Pb4STe3 (P-1, triclinic) | mBJ (remark: doubtful) | hole mass (harmonic mean over directions): 0.163 m_e
NbCrSrBaO6 (F-43m, cubic) | PBEsol (remark: not the ground state; doubtful) | hole mass (harmonic mean over directions): 2.576 m_e
AuCuRbCsCl6 (I-4m2, tetragonal) | PBEsol (remark: doubtful: the gap is so narrow that the bands may be inverted) | hole mass (harmonic mean over directions): 0.253 m_e
Sr5CaO6 (C2/m) | PBEsol | hole mass (harmonic mean over directions): 0.822 m_e | shear modulus (Hill average): 61.53 GPa | Young's modulus (Hill average): 152.2 GPa | Poisson's ratio (Hill average): 0.237 | longitudinal speed of sound in a polycrystal: 6.041 km/s
Mo2WSe3Te3 (Cm, monoclinic), 2D sheet, layer number N = 1 | rev-vdW-DF2 | hole mass (harmonic mean over directions): 0.626 m_e
Tl2MnCl2Br4 (I4/mmm) | r2SCAN+rVV10 (remark: doubtful) | hole mass (harmonic mean over directions): 1.149 m_e
Zn2Cd8SeS7Te2 (C2, monoclinic) | GLLB-SC | hole mass (harmonic mean over directions): 0.571 m_e
AgLiCs2Br2Cl2 (Pmm2, orthorhombic) | r2SCAN | hole mass (harmonic mean over directions): 1.454 m_e | median energy of the optical transitions: 9.598 eV
LN-type SnZnO3 | LDA | hole mass (harmonic mean over directions): 2.142 m_e
SnHf2S5Se (Cm, monoclinic) | mTASK | hole mass (harmonic mean over directions): 0.586 m_e
PbGeI4 (C2/m), sheet, 4 layers | LDA (remark: doubtful) | hole mass (harmonic mean over directions): 1.360 m_e
HfTlS2Cl (P2_1/m, monoclinic) | revTPSS (remark: doubtful) | hole mass (harmonic mean over directions): 1.080 m_e